monoclinic HfO2 (space group P21/c), Lu on Hf's site next to a vacancy of O, charge 0, spin 1/2, on the O site with 3 Hf at a mean 2.08 Å, about C1 symmetry, nucleus: Hf with 7 O at 2.04 to 2.25 Å, 3.38 Å from the atom with the most spin
functional: HSE06 hybrid DFT
remark: hardly checked against measurements for such a metal; the orbital term is left out, and may be large; the isotropic part lacks core polarization
isotropic hyperfine coupling constant of ¹⁷⁷Hf: 16.4 MHz
dipolar ¹⁷⁷Hf hyperfine coupling constant T (A∥ = a<sub>iso</sub> + 2T): 0.44 MHz